First-principles data

DFT (r2SCAN) predicts that CrPd<sub>4</sub> [I4/m, tetragonal] (remark: not the ground state) has a density of states within about 0.4 eV of the Fermi level of 1.097 states/eV per atom, a spin polarisation near the Fermi level of 53.97 %, a shear modulus (Hill average) of 45.60 GPa, a Young's modulus (Hill average) of 125.5 GPa, an elastic constant C11 of 219.8 GPa and an elastic constant C12 of 136.1 GPa.
WC gives NbNiGe [Pnma, orthorhombic] a density of states within about 0.4 eV of the Fermi level of 0.627 states/eV per atom.
DFT (PBEsol) gives a substitutional Hf impurity at the Nb site (Hf<sub>Nb</sub>) (5-fold site) in γ-Nb<sub>4</sub>N<sub>3</sub> [I4/mmm, tetragonal] (1-in-20 replacement) a density of states within about 0.4 eV of the Fermi level of 0.404 states/eV per atom.
DFT (r2SCAN) predicts that a substitutional Ge impurity at the Si site (Ge<sub>Si</sub>) in CaMnFeSi<sub>2</sub> [I-4m2, tetragonal] (10% Ge doping) has a density of states within about 0.4 eV of the Fermi level of 0.477 states/eV per atom, a spin polarisation near the Fermi level of -13.42 %, a net spin moment of the cell of 19.87 μB and a largest spin moment on one atom of 2.795 μB.
AM05 gives ZrNb<sub>2</sub>V<sub>3</sub>Ir<sub>2</sub> [C2, monoclinic] a density of states within about 0.4 eV of the Fermi level of 0.862 states/eV per atom.
DFT (PBEsol) gives neutral La on the Al site (La<sub>Al</sub>) in La<sub>2</sub>Cu<sub>3</sub>Al [P6<sub>3</sub>/mmc, hexagonal] (supercell of 36 atoms) a density of states within about 0.4 eV of the Fermi level of 0.648 states/eV per atom.
optB88-vdW predicts that a substitutional Cd impurity at the Ga site (Cd<sub>Ga</sub>) (site 2 of 3) in Ca<sub>2</sub>PtPd<sub>3</sub>Ga<sub>4</sub> [C222, orthorhombic] (1-in-12 replacement) has a density of states within about 0.4 eV of the Fermi level of 0.440 states/eV per atom.
DFT (PBEsol) gives a substitutional In impurity at the Au site (In<sub>Au</sub>) in Zr<sub>2</sub>AuAg [I4/mmm, tetragonal] (1-in-8 replacement) a density of states within about 0.4 eV of the Fermi level of 0.916 states/eV per atom.
DFT (r2SCAN) predicts that LaAg<sub>2</sub>CdIn [P4/mmm, tetragonal] has a density of states within about 0.4 eV of the Fermi level of 0.654 states/eV per atom.
HSE06+D3(BJ) gives AlSbSe<sub>4</sub> [C2/m, monoclinic] a density of states within about 0.4 eV of the Fermi level of 0.310 states/eV per atom.
DFT (LDA) predicts that the neutral Cu vacancy (V<sub>Cu</sub>) in ScTiCu<sub>4</sub>Al<sub>2</sub> [Fddd, orthorhombic] (supercell of 32 atoms) has a density of states within about 0.4 eV of the Fermi level of 0.354 states/eV per atom.
DFT (r2SCAN) gives Sr2Mg3GaSn4 [P-4m2] a density of states within about 0.4 eV of the Fermi level of 0.246 states/eV per atom.